ωB97M-V//ωB97X-D3(BJ) predicts that the oxidative addition (OA) of gaseous SiH2Cl2 to gaseous Rh(acac)(CO) giving gaseous Rh(SiH2Cl)(acac)Cl(CO) (acac: acetylacetonate) (remark: this method missed its lab check on activation energies) has a transition-state enthalpy at 298 K (relative to the separated reactants, singlet path, step 2 of 2) of -84.2 kJ/mol.
ωB97M-V//ωB97X-D3(BJ) gives the gas-phase silylation Rh(EtCp)(chd) + SiH4 → Rh(SiH3)(chd) + EtCpH (EtCpH: 1-ethylcyclopentadiene, chd: 1,3-cyclohexadiene) (remark: not checked against measurements; part of the path wasn't followed, so the barrier may be higher) a transition-state enthalpy at 298 K (relative to the separated reactants, singlet path, step 2 of 2) of 74.8 kJ/mol.
PBE0-D3(BJ)//ωB97X-D3(BJ) gives the gas-phase ligand exchange Ir(EtCp)(chd) + Al(CH3)3 → Ir(CH3)(chd) + Al(EtCp)(CH3)2 (chd: 1,3-cyclohexadiene) (remark: not checked against measurements) a transition-state enthalpy at 298 K (relative to the separated reactants, singlet path, step 2 of 2) of 76.4 kJ/mol.
r2SCAN-D4//ωB97X-D3(BJ) gives the gas-phase addition MoO2Br2 + NH3 → Mo(NH2O)(OH)Br2 (remark: not checked against measurements; part of the path wasn't followed, so the barrier may be higher) a transition-state enthalpy at 298 K (relative to the separated reactants, triplet path, step 1 of 2) of 280.5 kJ/mol.
ωB97M-V//ωB97X-D3(BJ) predicts that the gas-phase conversion of TaCl5 to Ta(NH2NH)Cl4 via protonolysis by N2H4 with release of HCl (remark: this method missed its lab check on activation energies) has a transition-state enthalpy at 298 K (relative to the separated reactants, singlet path, step 1 of 2) of -8.9 kJ/mol.
PW6B95-D3(BJ)//ωB97X-D3(BJ) gives the gas-phase ligand exchange Ir(EtCp)(cod) + Al(CH3)3 → Ir(CH3)(cod) + Al(EtCp)(CH3)2 (cod: 1,5-cyclooctadiene) (remark: not checked against measurements) a transition-state enthalpy at 298 K (relative to the separated reactants, singlet path, step 1 of 2) of 88.1 kJ/mol.
ωB97M-V//ωB97X-D3(BJ) gives the ligand redistribution TaF5(g) + Al(CH3)3(g) → Ta(CH3)F4(g) + Al(CH3)2F(g) (remark: not checked against measurements) a transition-state enthalpy at 298 K (relative to the separated reactants, singlet path, step 2 of 2) of -83.4 kJ/mol.
PW6B95-D3(BJ)//ωB97X-D3(BJ) predicts that the gas-phase reaction Si(CH3)3(N(CH3)2) + Si(NH2)4 → Si(CH3)3(NH2) + Si(NH2)3(N(CH3)2) (second reactant: a molecular model of an amino group; surface modeled: silicon nitride) (remark: not checked against measurements) has a transition-state enthalpy at 298 K (relative to the separated reactants, singlet path, step 1 of 2) of 106.2 kJ/mol.
r2SCAN-D4//ωB97X-D3(BJ) predicts that the ligand redistribution NbCl5(g) + AlH(CH3)2(g) → NbHCl4(g) + Al(CH3)2Cl(g) (remark: not checked against measurements) has a transition-state enthalpy at 298 K (relative to the separated reactants, singlet path, step 2 of 2) of -108.5 kJ/mol.
PW6B95-D3(BJ)//ωB97X-D3(BJ) predicts that the gas-phase ligand exchange Ir(acac)(CO)2 + Al(CH3)2Cl → IrCl(CO)2 + Al(acac)(CH3)2 (acac: acetylacetonate) (remark: not checked against measurements) has a transition-state enthalpy at 298 K (relative to the separated reactants, singlet path, step 1 of 2) of -45.7 kJ/mol.
PW6B95-D3(BJ)//ωB97X-D3(BJ) predicts that the ligand redistribution WOF4(g) + Al(CH3)3(g) → WO(CH3)F3(g) + Al(CH3)2F(g) (remark: not checked against measurements) has a transition-state enthalpy at 298 K (relative to the separated reactants, singlet path, step 2 of 2) of -48.6 kJ/mol.
ωB97M-V//ωB97X-D3(BJ) gives the ligand redistribution NbI5(g) + AlH(CH3)2(g) → NbHI4(g) + Al(CH3)2I(g) (remark: not checked against measurements) a transition-state enthalpy at 298 K (relative to the separated reactants, singlet path, step 2 of 2) of -126.4 kJ/mol.
r2SCAN-D4//ωB97X-D3(BJ) gives the homogeneous gas-phase conversion of TaCl5 to Ta(N(CH3)2)Cl4 by ligand exchange with Al(N(CH3)2)3 releasing Al(N(CH3)2)2Cl (remark: not checked against measurements; a lower saddle may exist) a transition-state enthalpy at 298 K (relative to the separated reactants, singlet path, step 2 of 2) of -64.1 kJ/mol.
ωB97M-V//ωB97X-D3(BJ) predicts that the gas-phase insertion Al(CH3)2Cl + SiH2 → Al(SiH2Cl)(CH3)2 (remark: this method missed its lab check on activation energies) has a transition-state enthalpy at 298 K (relative to the separated reactants, singlet path, step 2 of 2) of -134.6 kJ/mol.
PBE0-D3(BJ)//ωB97X-D3(BJ) predicts that the gas-phase silylation Ir(acac)(cod) + Si2H6 → Ir(SiH3)(cod) + SiH3OC(CH3)(CHC(CH3)(O)) (acac: acetylacetonate, cod: 1,5-cyclooctadiene) (remark: not checked against measurements; a far lower saddle may exist) has a transition-state enthalpy at 298 K (relative to the separated reactants, singlet path, step 1 of 2) of 41.8 kJ/mol.
PBE0-D3(BJ)//ωB97X-D3(BJ) predicts that the gas-phase ligand exchange Ir(MeCp)(cod) + AlH3 → IrH(cod) + AlH2(MeCp) (cod: 1,5-cyclooctadiene) (remark: not checked against measurements; one step's saddle wasn't found in DFT) has a transition-state enthalpy at 298 K (relative to the separated reactants, singlet path, step 1 of 2) of 16.6 kJ/mol.
CCSD(T)//ωB97X-D3(BJ) predicts that the gas-phase oxidative addition Ir(EtCp) + CH4 → IrH(EtCp)(CH3) (remark: the same calculation in ωB97M-V missed its lab check on activation energies; strong spin-orbit coupling is left out; its basis overbinds saddles with such heavy atoms, so the barrier is probably too low) has a transition-state enthalpy at 298 K (relative to the separated reactants, singlet path, step 2 of 2) of -73.1 kJ/mol.
ωB97M-V//ωB97X-D3(BJ) gives the formation of MoO2(SiH2Br)Br from MoO2Br2 and SiH2 via gas-phase insertion (remark: this method missed its lab check on activation energies) a transition-state enthalpy at 298 K (relative to the separated reactants, singlet path, step 2 of 2) of -159.8 kJ/mol.
r2SCAN-D4//ωB97X-D3(BJ) gives the gas-phase reaction Hf(MeCp)2(CH3)2 + HOSiH2OSiH2OH → Hf(OSiH2OSiH2OH)(MeCp)(CH3)2 + MeCpH (path: direct proton transfer from the second OH; second reactant: a molecular model of a pair of neighbouring silanols; surface modeled: silica; MeCpH: 1-methylcyclopentadiene) (remark: not checked against measurements; part of the path wasn't followed, so the barrier may be higher) a transition-state enthalpy at 298 K (relative to the separated reactants, singlet path, step 2 of 2) of 22.0 kJ/mol.
r2SCAN-D4//ωB97X-D3(BJ) predicts that the ligand redistribution MoOF4(g) + AlH3(g) → MoH(O)F3(g) + AlH2F(g) (remark: not checked against measurements) has a transition-state enthalpy at 298 K (relative to the separated reactants, singlet path, step 2 of 2) of -109.7 kJ/mol.
PW6B95-D3(BJ)//ωB97X-D3(BJ) gives the homogeneous gas reaction MoO2Br2 + HCHO → Mo(HCOO)(OH)Br2 (addition route) (remark: not checked against measurements) a transition-state enthalpy at 298 K (relative to the separated reactants, triplet path, step 2 of 2) of 223.5 kJ/mol.
PBE0-D3(BJ)//ωB97X-D3(BJ) predicts that the ligand redistribution RuCl4(g) + BH3(g) → RuHCl3(g) + BH2Cl(g) (remark: not checked against measurements; a ground state's spin is unsure) has a transition-state enthalpy at 298 K (relative to the separated reactants, singlet path, step 2 of 2) of -109.8 kJ/mol.
PBE0-D3(BJ)//ωB97X-D3(BJ) predicts that the ligand redistribution MoOF4(g) + Al(CH3)3(g) → MoO(CH3)F3(g) + Al(CH3)2F(g) (remark: not checked against measurements) has a transition-state enthalpy at 298 K (relative to the separated reactants, singlet path, step 2 of 2) of -55.1 kJ/mol.
PW6B95-D3(BJ)//ωB97X-D3(BJ) predicts that the ligand redistribution BBr3(g) + AlH3(g) → BHBr2(g) + AlH2Br(g) (remark: not checked against measurements) has a transition-state enthalpy at 298 K (relative to the separated reactants, singlet path, step 2 of 2) of -115.9 kJ/mol.